crystal	theory	valence band lineup (BiF3 measured from SrIn2P2) [eV]
Pnma BiF3(101) on P63/mmc SrIn2P2(0001)	r²SCAN+rVV10 with HSE06 band edges	-4.47